{"compound": "beta-gallium oxide", "system": "(F_O–Va_Ga) defect complex, on the Ga site with 4 O neighbours at a mean 1.84 Å and the O site with 3 Ga neighbours at a mean 1.91 Å, net spin 1 μB at charge -1 and 0 μB at charge -2, in a metastable form at charge -1", "method": "HISS", "remark": "the host also self-traps holes; from an extrapolated curve; such barriers missed their lab check, and real ones can be far lower", "classical capture barrier from the configuration-coordinate curves (hole capture at charge -2) [eV]": 0.11}
{"compound": "dissociation of adsorbed N(CH3)2 into adsorbed CH3N and CH3 on the Al-terminated (110) surface of D0₂₃ ZrAl3", "method": "r2SCAN+rVV10//rev-vdW-DF2", "remark": "not checked against measurements", "reaction energy (each species adsorbed separately) [eV]": -0.07}
{"compound": "S_Si + H near the SiO2/Si(001) interface (model 3)", "system": "3.7 Å into the Si from interface 1", "method": "r2SCAN", "remark": "one site in one model; one charge is only metastable; the same calculation in HSE06 missed its lab check", "transition level above valence band of Si (+1/0) [eV]": 0.86, "transition level above valence band of Si (0/-1) [eV]": 0.99}
{"compound": "amorphous HfO2 on amorphous SiO2", "system": "Si atom (bonded to 1 H at 1.45 Å and 3 O at 1.63 to 1.64 Å; bonded to the added H; 0.6 Å into the amorphous SiO2 from the interface) at interstitial H (charge -1; 1.5 Å into the amorphous SiO2 from the interface) in a stack", "method": "r2SCAN ΔSCF on HSE06 geometries", "remark": "atoms' shifts narrowly missed their lab check; one small model of the interface; the frozen core made Si's shifts 12% too large in test molecules", "core-level Si 2p binding-energy shift (relative to the mean line inside the amorphous SiO2 without the defect) [eV]": -1.67}
{"compound": "CCCHC(C)O on Rh(100)", "method": "rev-vdW-DF2", "remark": "this method missed its lab check", "formation energy (against CH4(g), H2O(g) and H2(g)) [eV]": 6.25}
{"compound": "bare (100)-oriented TiC surface", "system": "ordered monolayer of the carboxylic acid C5H10O2 (R-COOH → RCOO* + ½ H2, R = butyl), 5.36 molecules per nm², 1 per cell", "method": "rev-vdW-DF2", "remark": "this kind of calculation missed its lab check", "monolayer thickness (from the uncoated surface's top atom to the molecules', not counting H) [Å]": 7.2}
{"compound": "polar orthorhombic (Pca21) ZrO2 with Mg on 6.25% of the cation sites and Nb on 12.5% of the cation sites", "system": "stress-free, one quasi-random Zr26Nb4Mg2O64 cell", "method": "r2SCAN+rVV10", "density [g/cm³]": 5.924, "effective polar phonon frequency [cm-1]": 296}
{"compound": "thermal ALD of NiAl on Al-terminated NiAl(100) from Ni(dmap)2, then Al(CH3)3", "system": "doses: 10 Pa for 2 s then 100 Pa for 10 s, with 5 s purges, dmap: 1-dimethylamino-2-propoxide", "method": "a mean-field microkinetic model on rev-vdW-DF2 (worse than guessing on published processes)", "remark": "this model missed its lab check; growth from the precursor alone may be false; the precursor already loosens a ligand as it lands; the model has no sink for the precursor's carbon, so any that stays limits growth; saturation is unsure, as dense layers rebuild the surface; no growth of NiAl, with solid C favoured; that may be false, as this functional puts deposition too far uphill; a gap in growth may be false, as a full layer can jam in the model", "net Al growth per cycle (200 °C) [atoms/nm²]": 0.031, "net Ni growth per cycle (200 °C) [atoms/nm²]": 0.00}
{"compound": "first intermediate in the aqueous cleavage of the Si-O bond of Si(OH)2-O in the ring Si(OH)2O(SiH2O)3 (a cluster model of SiO2) by H2PO4⁻", "system": "3 further explicit waters, etchant at 1 mol/L, associative path; at this point: adduct", "method": "B3LYP-D4/C-PCM", "Si-O distance (bond to the leaving group) [Å]": 1.679}
{"compound": "adsorbed Ni(CO)4 on NiSi(111) (mixed Ni/Si termination, CO precoverage 6.9 nm⁻²)", "system": "1.16 nm² cell", "method": "rev-vdW-DF2", "remark": "this method missed its lab check on clean surfaces; the surface itself rearranges; an adsorbed state may be short-lived; it binds differently on the clean surface", "change in adsorption energy from the clean surface (positive if weaker) [eV]": 0.72}
{"compound": "the reaction cyclo[CH(CH3)CH2N(CH3)2SiHO]* → SiHOCH(CH2N(CH3)2)(CH3)* on Ni(111)", "method": "r2SCAN+rVV10//rev-vdW-DF2", "remark": "not checked against measurements", "reaction energy (each species adsorbed separately) [eV]": 0.12}
{"compound": "SiO2-covered Si(110) capped with HfO2", "system": "Si dangling bond (backed by three Si, a centre of the Pb family) near the interface, 0.6 Å into the Si from interface 4, the lower (110) face of Si against SiO2, total charge 0, reaction: Si• + H2 → Si-H + H", "method": "LC-ωPBE", "remark": "one path at one site in one model; the released atom ends up bonded, not free; the same calculation in HSE06 missed its lab check", "energy of the initial state relative to the neutral dangling bond alone and H2 in the gas [eV]": 0.07, "energy of the transition state relative to the neutral dangling bond alone and H2 in the gas [eV]": 1.35, "energy of the final state relative to the neutral dangling bond alone and H2 in the gas [eV]": -0.05}
{"compound": "amorphous phase of InGaZnO4 (3 K/ps quench)", "system": "Ga atom (bonded to 4 O; 2.32 Å from the defect) at an O vacancy holding two H (charge 0; as two H on metals; the missing O was bonded to 2 In and 2 Zn; nearest metals In at 2.0 Å, Zn at 2.0 Å, Zn at 2.2 Å, In at 2.7 Å and Ga at 3.3 Å)", "method": "r2SCAN", "remark": "such values missed their lab check; a learned potential made the glass", "quadrupole coupling C_Q of ⁷¹Ga [MHz]": -13.8, "field-gradient asymmetry η": 0.46}
{"compound": "gallium phosphide (GaP)", "system": "point defect Zr_Ga, charge -1, spin 1, about Td symmetry, nucleus: P with 4 Ga at 2.35 to 2.36 Å, 9.74 Å from the atom with the most spin, mean of 12 alike", "method": "PBEsol on HSE06 geometries", "remark": "a mean over unlike nuclei or directions; the isotropic part lacks core polarization; in a test radical the isotropic part was over 25% off the all-electron value", "isotropic ³¹P hyperfine coupling a [MHz]": 3.21, "axial ³¹P hyperfine coupling b (A∥ = a + 2b) [MHz]": 0.15}
{"compound": "vacuum-separated Hf0.5Zr0.5O2 (010) slab containing 6 cation planes and constructed from the nonpolar orthorhombic structure (space group Pbcn)", "system": "indexed on a 4.9 × 5.7 × 5.2 Å cell, Hf and Zr in alternate planes, with 1 H2O taken up on each face per 26 Å² cell", "method": "r2SCAN on r2SCAN+rVV10 geometries", "remark": "the same calculation in r2SCAN+rVV10 missed its lab check; the bare film is only metastable; it may have no barrier to the lower form; only metastable", "energy change from the bare film (per H2O taken up, negative if favorable) [eV]": -1.331}
{"compound": "aqueous Ge(OH)3-OGe(OH)3 + HF reaction (Ge–O cleavage, GeO2 cluster model)", "system": "6 further explicit waters, etchant at 1 mol/L, associative path", "method": "ωB97M-V/C-PCM//B3LYP-D4", "remark": "this method missed its lab check", "Gibbs energy of the product complex relative to the separated reactants (25 °C) [kJ/mol]": 15.5}
{"compound": "otherwise clean Ge(001)-2×1", "system": "reaction Al(CH3)2* → AlCH3* + CH3* (decomposition of an adsorbed fragment; the group's CH3 moves to a surface Ge atom that is three or more bonds from its site, and its Al atom bonds to a surface Ge atom that is two bonds from its site) at the two atoms of one dimer (Ge-Al(CH3)2 and Ge-CH3), 2.56 nm² cell", "method": "r2SCAN+rVV10", "remark": "a state with two lone dangling bonds may have a lower, spin-polarized form", "length of the new C-Ge bond in the product [Å]": 1.97, "length of the new Al-Ge bond in the product [Å]": 2.48}
{"compound": "the reaction MoOCl3* → MoCl3* + O* on Mo(110) precovered with 10.7 Si per nm²", "system": "1.12 nm² cell", "method": "harmonic transition-state theory on RPBE//rev-vdW-DF2", "remark": "the surface itself rearranges; only an estimate, as no saddle converged; may be too fast, as any rise to the separated fragments isn't counted", "log10 of the forward rate constant in s⁻¹ (200 °C)": 13.0, "log10 of the forward rate constant in s⁻¹ (300 °C)": 13.1, "log10 of the forward rate constant in s⁻¹ (400 °C)": 13.1, "log10 of the reaction probability per collision from the gas (300 °C)": -1.1}
{"compound": "gallium nitride (GaN)", "system": "point defect Ru_i, charge 0, atom: Ru with 3 N at 1.82 to 2.25 Å and 6 Ga at 2.25 to 2.73 Å, part of the defect", "method": "r2SCAN ΔSCF", "remark": "such values missed their lab check, which had only other elements; the ground state's spin is unsure", "core-level Ru 3d binding-energy shift (relative to Ru on Ga's site at charge +1) [eV]": -3.10, "initial-state part of the Ru 3d shift (relative to Ru on Ga's site at charge +1) [eV]": -2.97, "final-state (screening) part of the Ru 3d shift (relative to Ru on Ga's site at charge +1) [eV]": -0.13}
{"compound": "a-InGaZnO (In:Ga:Zn = 3:2:1)", "system": "In atom (bonded to 5 O at 2.07 to 2.30 Å) (the 3rd highest in coupling of 3 such), defect-free, quenched sample 3", "method": "r2SCAN", "remark": "such values missed their lab check, which had only other elements; a learned potential made the glass", "quadrupole coupling C_Q of ¹¹⁵In [MHz]": -269, "field-gradient asymmetry η": 0.68}
{"compound": "silver (Ag)", "space_group": "Fm-3m", "system": "in shear on (111) along [-1-12], other stresses relaxed", "method": "r2SCAN", "remark": "past the first instability in r2SCAN", "volume change (at 14% shear strain) [%]": 0.9, "volume change (at 17.5% shear strain) [%]": 1.4, "volume change (at 21% shear strain) [%]": 2.0, "volume change (at 24.5% shear strain) [%]": 2.7, "volume change (at 28% shear strain) [%]": 3.5, "volume change (at 31.5% shear strain) [%]": 4.2}
{"compound": "disilicon dinitride oxide (Si2N2O)", "space_group": "Cmc21", "system": "point defect P_Si, net spin 0 μB at charge -1 and 1 μB at charge -2", "method": "HSE06", "remark": "it has rearranged away from the named sites; one charge is never the lowest (negative U); such barriers missed their lab check, and real ones can be far lower", "classical capture barrier from the configuration-coordinate curves (electron capture at charge -1) [eV]": 0.61}
{"compound": "one V adatom on free-standing monolayer 1H-MoS2 with one Mo replaced by Re", "method": "RPBE on r2SCAN+rVV10 geometries", "remark": "the same calculation in r2SCAN+rVV10 missed its lab check", "energy relative to the free atom (at the transition state for passing through) [eV]": -1.03, "energy relative to an adatom on the pristine sheet (at the transition state for passing through) [eV]": 0.99}
{"compound": "O/ZrN(100) with 7.2 O atoms nm⁻² adsorbed on the originally clean surface", "system": "removal of one surface atom as ZrO2(g), 0.84 nm² cell", "method": "rev-vdW-DF2//r2SCAN+rVV10", "remark": "not checked against measurements; a rebuilt layer, which a real surface needn't reach; an upper bound; the slab may be too thin", "removal energy (at the easiest site found, with any ligands taken from the surface) [eV]": 8.66}
{"compound": "near-interface O vacancy in Al2O3/Al0.25Ga0.75N(0001)", "system": "2.9 Å into the amorphous Al2O3 from interface 2, the N face, (000-1), of Al0.25Ga0.75N against Al2O3, total charge +1, reaction: H in the O vacancy → the vacancy + H on a nearby anion", "method": "r2SCAN + transition-state theory with a kT/h prefactor", "remark": "one path at one site in one model; not checked against measurements", "log10 of the zero-point-corrected forward rate per second (at 125 °C)": -16.2, "log10 of the zero-point-corrected forward rate per second (at 400 °C)": -4.1, "log10 of the zero-point-corrected reverse rate per second (at 125 °C)": 10.6, "log10 of the zero-point-corrected reverse rate per second (at 400 °C)": 11.8}
{"compound": "cubic indium oxide", "system": "(Si_In–O_i) defect complex, charge +1, C1 symmetry, local vibrational mode: the highest of 5 found about its light atoms, mainly a stretch of O-O", "method": "r2SCAN", "remark": "its lab check passed, but had no case like this", "isotope shift of the harmonic wavenumber (³⁰Si in place of ²⁸Si at the defect's Si) [cm-1]": -1.7, "isotope shift of the harmonic wavenumber (¹⁸O in place of ¹⁶O at the defect's O) [cm-1]": -30.7, "isotope shift of the harmonic wavenumber (¹⁸O in place of ¹⁶O at an O 1.47 Å from the defect's O) [cm-1]": -17.2}
{"compound": "Sr-doped monoclinic Hf0.5Zr0.5O2 (P21/c) with Sr on 6.25% of cation sites and charge-compensating vacancies on 3.12% of O sites", "system": "clamped to the polar phase's (111) plane at +2% biaxial strain, in its own lowest orientation, one quasi-random Hf15Zr15Sr2O62 cell", "method": "HSE06 on r2SCAN+rVV10 geometries", "remark": "not checked against measurements", "calculated band gap (counting any defect levels) [eV]": 5.29}
{"compound": "isolated Au adatom on the bare RuAl(110) surface", "method": "rev-vdW-DF2", "distance to the nearest Al atom (at the easiest hop's saddle) [Å]": 2.48, "height above the clean surface's outermost atom (at the easiest hop's saddle) [Å]": 2.10, "Bader charge (at the easiest hop's saddle) [e]": -0.59, "magnitude of its Hirshfeld spin moment (at the easiest hop's saddle) [μB]": 0.00}
{"compound": "the aqueous cleavage of the Si-N bond of Si(NH2)(OH)2-NH2 (a cluster model of silicon nitride) by HF with HCl", "system": "3 further explicit waters, etchant at 1 mol/L, its parts already together, associative path", "method": "LC-ωPBE-D3(BJ)/SMD//B3LYP-D4", "remark": "this method missed its lab check; the change with temperature is unreliable; ωB97M-V's Si-N barriers are far below those from measured etch rates", "log10 of the Eyring rate per bond in s⁻¹ (80 °C, 1 mol/L of preassociated etchant)": 6.3}
{"compound": "clean α-Al2O3(0001) surface", "system": "etch step NF3(g) → F (on 1 Al) + NF2 (on 1 O), with the surface's O-Al and O-Al formed (NF3 breaking its N-F bond), 1.37 nm² cell", "method": "r2SCAN+rVV10", "remark": "not checked against measurements", "adsorption energy before reaction (negative if bound) [eV]": -0.60, "reaction energy (from the separated reactants to the product) [eV]": -2.00, "energy of the same dissociation (from the separated reactants to its lowest product found, which may be bonded otherwise than in the equation) [eV]": -2.29}
{"compound": "homogeneous gas-phase protolytic reaction between Ta(CH3)3ClI and HI producing Ta(CH3)3I2 and HCl", "method": "PW6B95-D3(BJ)//ωB97X-D3(BJ)", "remark": "the same calculation in ωB97M-V missed its lab check on transition metals' reaction enthalpies", "reaction enthalpy at 298 K [kJ/mol]": 19.1}
{"compound": "low quartz (silica)", "system": "(Hf_Si–S_O) defect complex, charge +1, spin 1/2, about C1 symmetry, nucleus: O with 2 Si at 1.60 to 1.62 Å, 3.05 Å from the atom with the most spin, the higher in isotropic coupling's size of 2 such", "method": "HSE06", "principal ¹⁷O hyperfine value (smallest in size) [MHz]": -0.04, "principal ¹⁷O hyperfine value (middle in size) [MHz]": -0.16, "principal ¹⁷O hyperfine value (largest in size) [MHz]": -6.56, "core-polarization part of the isotropic ¹⁷O hyperfine coupling [MHz]": 1.56}